Compound; Space group; Theory; Result
TlSr3RhO6; R-3c; r²SCAN; "number of 6s electrons per thallium atom in filled states 1.0; Tl 6s-band center vs. VBM (occupied states) -6.19 eV; number of 6p electrons per thallium atom in filled states 0.8; Tl 6p-band center vs. VBM (occupied states) -3.70 eV; number of 4d electrons per rhodium atom in filled states 7.3; Rh 4d-band center vs. VBM (occupied states) -2.44 eV"
Hf2ON2; C2/m; r²SCAN; "number of 5d electrons per hafnium atom in filled states 1.9; Hf 5d-band center vs. VBM (occupied states) -3.39 eV; number of 2p electrons per oxygen atom in filled states 5.0; O 2p-band center vs. VBM (occupied states) -3.71 eV; number of 2p electrons per nitrogen atom in filled states 4.2; N 2p-band center vs. VBM (occupied states) -2.34 eV"
Sr6InRu2O12; C2/m; r²SCAN; "number of 5s electrons per indium atom in filled states 0.5; band center ε_5s − EF of occupied In states -7.21 eV; number of 5p electrons per indium atom in filled states 0.7; band center ε_5p − EF of occupied In states -5.08 eV; number of 4d electrons per ruthenium atom in filled states 5.7; band center ε_4d − EF of occupied Ru states -4.84 eV"
CaPdGaSn; R3m; r²SCAN; "number of 5s electrons per tin atom in filled states 1.5; band center ε_5s − EF of occupied Sn states -7.15 eV; number of 5p electrons per tin atom in filled states 2.9; band center ε_5p − EF of occupied Sn states -2.55 eV"
Cs2BrF; P4/nmm; r2SCAN+rVV10; "number of 5p electrons per cesium atom in filled states 5.9; Cs 5p-band center vs. VBM (occupied states) -6.03 eV; number of 4p electrons per bromine atom in filled states 5.8; Br 4p-band center vs. VBM (occupied states) -0.16 eV; number of 2p electrons per fluorine atom in filled states 5.9; F 2p-band center vs. VBM (occupied states) -0.93 eV"
ScAg2Al; Fm-3m; r²SCAN; "number of 3d electrons per scandium atom in filled states 2.0; band center ε_3d − EF of occupied Sc states -2.06 eV; number of 4d electrons per silver atom in filled states 9.7; band center ε_4d − EF of occupied Ag states -5.52 eV; number of 3p electrons per aluminum atom in filled states 2.9; band center ε_3p − EF of occupied Al states -2.79 eV"
C20H20O6; P-1; r2SCAN+rVV10; "number of 2p electrons per carbon atom in filled states 2.7; C 2p-band center vs. VBM (occupied states) -5.05 eV; number of 1s electrons per hydrogen atom in filled states 0.7; H 1s-band center vs. VBM (occupied states) -5.83 eV; number of 2p electrons per oxygen atom in filled states 4.4; O 2p-band center vs. VBM (occupied states) -4.71 eV"
La6MgCo2; C2/m; r²SCAN; "number of 5d electrons per lanthanum atom in filled states 2.5; band center ε_5d − EF of occupied La states -1.38 eV; number of 4f electrons per lanthanum atom in filled states 0.2; band center ε_4f − EF of occupied La states -1.20 eV; number of 3d electrons per cobalt atom in filled states 7.9; band center ε_3d − EF of occupied Co states -1.71 eV"
BaOs2O6; P-31m; r²SCAN; "number of 5p electrons per barium atom in filled states 5.9; Ba 5p-band center vs. VBM (occupied states) -11.99 eV; number of 5d electrons per osmium atom in filled states 5.3; Os 5d-band center vs. VBM (occupied states) -4.45 eV; number of 2p electrons per oxygen atom in filled states 4.9; O 2p-band center vs. VBM (occupied states) -4.45 eV"
HfTi2Ni3PdAs4; Pm; r²SCAN; "number of 5d electrons per hafnium atom in filled states 3.2; band center ε_5d − EF of occupied Hf states -3.31 eV; number of 3d electrons per titanium atom in filled states 2.9; band center ε_3d − EF of occupied Ti states -2.30 eV; number of 3d electrons per nickel atom in filled states 8.9; band center ε_3d − EF of occupied Ni states -2.27 eV"
TlPdH2Cl8; P-1; r2SCAN+rVV10; "number of 6s electrons per thallium atom in filled states 1.1; Tl 6s-band center vs. VBM (occupied states) -6.72 eV; number of 6p electrons per thallium atom in filled states 1.3; number of 4d electrons per palladium atom in filled states 8.4; Pd 4d-band center vs. VBM (occupied states) -3.24 eV; number of 1s electrons per hydrogen atom in filled states 0.5"
ordered Ga0.25Al0.75N; P-43m; r²SCAN; "number of 2p electrons per nitrogen atom in filled states 4.5; N 2p-band center vs. VBM (occupied states) -2.24 eV"
La2Rh4AgSn3; P-4m2; r²SCAN; "number of 4d electrons per silver atom in filled states 9.8; band center ε_4d − EF of occupied Ag states -5.00 eV; number of 5s electrons per tin atom in filled states 1.3; band center ε_5s − EF of occupied Sn states -7.95 eV; number of 5p electrons per tin atom in filled states 2.6; band center ε_5p − EF of occupied Sn states -3.05 eV"
V12Al3As; Pmmm; r²SCAN; "number of 4p electrons per arsenic atom in filled states 3.8; band center ε_4p − EF of occupied As states -4.74 eV"
Ba3ZnON2; P4/mmm; r²SCAN; "number of 5p electrons per barium atom in filled states 5.9; Ba 5p-band center vs. VBM (occupied states) -12.66 eV; number of 3d electrons per zinc atom in filled states 9.9; Zn 3d-band center vs. VBM (occupied states) -6.95 eV; number of 2p electrons per oxygen atom in filled states 5.3; O 2p-band center vs. VBM (occupied states) -2.71 eV"
C8H6ClF3N2O4; P-1; r2SCAN+rVV10; "number of 2p electrons per carbon atom in filled states 2.5; C 2p-band center vs. VBM (occupied states) -4.94 eV; number of 1s electrons per hydrogen atom in filled states 0.6; H 1s-band center vs. VBM (occupied states) -6.24 eV; number of 2p electrons per oxygen atom in filled states 4.7; O 2p-band center vs. VBM (occupied states) -3.56 eV"
LaYbZn2; Fm-3m; r²SCAN; "number of 4f electrons per ytterbium atom in filled states 13.8; band center ε_4f − EF of occupied Yb states -0.37 eV; number of 3d electrons per zinc atom in filled states 9.9; band center ε_3d − EF of occupied Zn states -7.26 eV"
Ir6ZnGa5; Cmmm; r²SCAN; "number of 5d electrons per iridium atom in filled states 8.2; band center ε_5d − EF of occupied Ir states -3.51 eV; number of 3d electrons per zinc atom in filled states 10; band center ε_3d − EF of occupied Zn states -7.75 eV; number of 4s electrons per gallium atom in filled states 1.0; band center ε_4s − EF of occupied Ga states -8.70 eV"
Hf5Ti; P-62m; r²SCAN; "number of 5d electrons per hafnium atom in filled states 3.1; band center ε_5d − EF of occupied Hf states -1.78 eV; number of 3d electrons per titanium atom in filled states 2.8; band center ε_3d − EF of occupied Ti states -1.34 eV"
La3Ni3Bi4; I-43d; r²SCAN; "number of 5d electrons per lanthanum atom in filled states 2.3; band center ε_5d − EF of occupied La states -2.05 eV; number of 4f electrons per lanthanum atom in filled states 0.2; band center ε_4f − EF of occupied La states -1.29 eV; number of 3d electrons per nickel atom in filled states 8.9; band center ε_3d − EF of occupied Ni states -1.30 eV"
Hf2CAs; R3m; r²SCAN; "number of 5d electrons per hafnium atom in filled states 2.9; number of 2p electrons per carbon atom in filled states 3.4; band center ε_2p − EF of occupied C states -3.25 eV; number of 4s electrons per arsenic atom in filled states 1.5; band center ε_4s − EF of occupied As states -10.97 eV; number of 4p electrons per arsenic atom in filled states 3.8"
hcp Al; P63/mmc; r²SCAN; "number of 3p electrons per aluminum atom in filled states 2.0; band center ε_3p − EF of occupied Al states -4.56 eV"
BaPd3In; Imma; r²SCAN; "number of 5p electrons per barium atom in filled states 6.0; band center ε_5p − EF of occupied Ba states -13.56 eV; number of 4d electrons per palladium atom in filled states 9.5; band center ε_4d − EF of occupied Pd states -2.56 eV; number of 5s electrons per indium atom in filled states 1.3; band center ε_5s − EF of occupied In states -5.87 eV"
Mn(HF2)2; Fddd; r2SCAN+U; "number of 3d electrons per manganese atom in filled states 5.1; Mn 3d-band center vs. VBM (occupied states) -1.22 eV; number of 1s electrons per hydrogen atom in filled states 0.3; H 1s-band center vs. VBM (occupied states) -7.66 eV; number of 2p electrons per fluorine atom in filled states 5.7; F 2p-band center vs. VBM (occupied states) -3.91 eV"
C3H7N3O5; C2/c; r2SCAN+rVV10; "number of 2p electrons per nitrogen atom in filled states 4.0; N 2p-band center vs. VBM (occupied states) -5.53 eV"
Tl3LaSm2S6; C2/m; r2SCAN+rVV10; "number of 5d electrons per samarium atom in filled states 1.8; number of 3p electrons per sulfur atom in filled states 4.7; S 3p-band center vs. VBM (occupied states) -2.34 eV"
Sn4SbSe3; I4/mmm; r2SCAN+rVV10; "number of 5s electrons per tin atom in filled states 1.8; band center ε_5s − EF of occupied Sn states -6.42 eV; number of 5p electrons per tin atom in filled states 1.9; number of 5s electrons per antimony atom in filled states 1.6; band center ε_5s − EF of occupied Sb states -9.54 eV; number of 5p electrons per antimony atom in filled states 3.4"
C7H7N3O6; P-1; r2SCAN+rVV10; "number of 2p electrons per carbon atom in filled states 2.4; C 2p-band center vs. VBM (occupied states) -5.68 eV; number of 1s electrons per hydrogen atom in filled states 0.6; H 1s-band center vs. VBM (occupied states) -7.13 eV; number of 2p electrons per oxygen atom in filled states 4.6; O 2p-band center vs. VBM (occupied states) -3.38 eV"
ordered Mg0.5Zn0.5Te; Pmn21; r2SCAN+rVV10; "number of 3d electrons per zinc atom in filled states 10; Zn 3d-band center vs. VBM (occupied states) -6.57 eV; number of 5s electrons per tellurium atom in filled states 1.9; Te 5s-band center vs. VBM (occupied states) -10.57 eV; number of 5p electrons per tellurium atom in filled states 5.2; Te 5p-band center vs. VBM (occupied states) -1.91 eV"
CsInO2; I-42d; r²SCAN; "number of 2p electrons per oxygen atom in filled states 5.1; O 2p-band center vs. VBM (occupied states) -1.11 eV"
C12H22CdN4O14; P-1; r2SCAN+rVV10; "number of 2p electrons per nitrogen atom in filled states 3.7; N 2p-band center vs. VBM (occupied states) -4.82 eV; number of 1s electrons per hydrogen atom in filled states 0.5; H 1s-band center vs. VBM (occupied states) -6.00 eV; number of 4d electrons per cadmium atom in filled states 10; Cd 4d-band center vs. VBM (occupied states) -5.92 eV"
Rh2ZnAl8; C2/m; r²SCAN; "number of 4d electrons per rhodium atom in filled states 8.5; band center ε_4d − EF of occupied Rh states -3.30 eV; number of 3d electrons per zinc atom in filled states 9.9; band center ε_3d − EF of occupied Zn states -7.93 eV; number of 3p electrons per aluminum atom in filled states 2.2; band center ε_3p − EF of occupied Al states -4.10 eV"